## amorphous HfO2 with 6.7 OH per nm², reaction O-H* + Hf(OtBu)4 → O-Hf(OtBu)3* + tBuOH (Hf(OtBu)4 = tetrakis(tert-butoxo)hafnium) at a full inhibitor layer of acetylacetone (enol) (bound by Hacac + OH* → C5H7O2* + H2O; 3.3 per nm²), less one molecule per cell,, 1.19 nm² cell, gas at 10 Pa
transition-state theory on rev-vdW-DF2//r2SCAN+rVV10 results
remark: not checked against measurements; a surface atom is drawn up, over an unknown barrier; an unconfirmed saddle; crowded by its periodic images; one patch of a glass that a learned potential made; with estimated vibrations
log10 of the net rate per site in s⁻¹, ignoring competing reactions (150 °C): -22.5
log10 of the net rate per site in s⁻¹, ignoring competing reactions (250 °C): -19.8
log10 of the net rate per site in s⁻¹, ignoring competing reactions (350 °C): -17.9

## non-crystalline In–Ga–Zn oxide with [In]:[Ga]:[Zn] = 5:1:3, In atom (bonded to 6 O; 3.85 Å from the defect) at interstitial H (charge -1; as H on metal; nearest metals Zn at 1.7 Å, In at 1.8 Å, Zn at 2.6 Å, Zn at 3.1 Å and Ga at 3.2 Å)
HSE06 on r2SCAN geometries results
remark: such values missed their lab check, which had only other elements; a learned potential made the glass; usually not the lowest form at this charge
quadrupole coupling C_Q of ¹¹⁵In: 161 MHz

## gaseous AlH3(thf), name: trihydrido(tetrahydrofuran)aluminium
ωB97M-V//ωB97X-D3(BJ) results
remark: the ion is at best metastable
Al 3p share of the extra electron's orbital in the fragmented anion: 81 %
Al 3s share of the extra electron's orbital in the fragmented anion: 10 %
H 1s share of the extra electron's orbital in the fragmented anion: 6 %
root-mean-square radius of the extra electron's orbital in the fragmented anion: 2.2 Å

## alpha-GeTe (R3m), K substituting for Ge
r2SCAN+rVV10 with HSE06 band edges + a hydrogenic model with r2SCAN's band mass results
remark: spin-orbit coupling matters here, and is left out; this method missed its lab check
transition level above valence band (0/-1): 0.00 eV
transition level below conduction band (0/-1): 0.72 eV

## bare amorphous InGaZnO4, C atom (in C5H5Mg; bonded to H and 2 C) of reacted MgCp2 (split into C5H5Mg (on O and Zn) and C5H5 (on In)), coverage 0.86 per nm²
PBEsol ΔSCF on r2SCAN+rVV10 geometries results
remark: not checked against measurements; one small patch, and a learned potential made the glass; other products may be lower
core-level C 1s binding-energy shift (relative to C bonded to H, 2 C and Mg in gaseous MgCp2): -0.19 eV

## (112̄0) surface of α-AlF₃, reaction Al* + 3 F* + 3 CH4(g) → Al vacancy + Al(CH3)3(g) + 3 HF(g) at a top Al atom (originally bonded to 5 F), surface area of 1.39 nm² per cell
rev-vdW-DF2//r2SCAN+rVV10 results
remark: r2SCAN+rVV10 missed its lab check on which materials etch
overall reaction energy per atom removed: 9.25 eV

## Ruddlesden-Popper-type Ca₃Zr₂O₇, stress-free, space group Cmc21, the ideal Ruddlesden-Popper cell's axes a ≤ b, single domain at 0 K and fixed strain
r2SCAN+rVV10 with PBEsol's Born charges and ε∞ results
remark: not checked against measurements
static permittivity along a: 25.2
static permittivity along b: 25.2
static permittivity along c: 20.6

## α-cristobalite SiO2(101) with 4.9 single silanols per nm², etch step (*O)HfF3 + HF(g) + H2O(g) → *OH + HfF4(g) + H2O(g) (HF breaking the last Hf-O back bond, with H2O as the proton's relay; once the site has reacted with 2 HF; Hf in place of the reacting Si atom; the site also has a dative bond to *OH), 1.63 nm² cell
HSE06-D3(BJ)//r2SCAN+rVV10 results
remark: r2SCAN+rVV10 missed its lab check on barriers; a barrierless path may exist; a higher saddle may lie on the way; the reference surface relaxed to a lower form; the saddle covers only a later part of the step; the saddle covers only part of the step
reverse barrier (from an intermediate): 0.50 eV

## Si₀.₅Ge₀.₅(100)-(2×1):H (1 H per dimer atom), reaction Si-H* + Si2H6 → Si-SiH2(SiH3)* + H2, A = 1.22 nm² per cell
rev-vdW-DF2//r2SCAN+rVV10 results
remark: r2SCAN+rVV10 missed its lab check on barriers; one random arrangement of the alloy; other bonds change too
activation barrier (from the adsorbed state): 1.98 eV
transition-state energy (relative to the separated reactants): 1.63 eV

## monoclinic Ga₂O₃, C interstitial, M_tot = 0 μ_B at q = 0, M_tot = 1 μ_B at q = -1, metastable state at q = 0
HISS results
remark: a lower electronic state was found; one vibration describes it poorly; the host also self-traps holes; such values missed their lab check
emission width at 0 K (hole capture at charge -1): 0.55 eV

## O-precovered Ru(0001) (0.25 ML, hcp sites, 2×2), surface Ru atom (bonded to H and 9 Ru, and to C of the adsorbate; 1.2 Å below the adsorbate-free surface's top heavy atom) beside intact adsorbed CH2, surface coverage 0.99 nm⁻²
r2SCAN on r2SCAN+rVV10 geometries results
Bader charge of Ru (ground state): 0.11 e
Bader charge of Ru (with the core hole, counting its charge): -0.20 e

## HI_ads + O_ads -> OH_ads + I_ads on CoAl(110) (mixed Al/Co-terminated)
optB88-vdW//rev-vdW-DF2 results
remark: not checked against measurements
reaction energy (each species adsorbed separately): -1.51 eV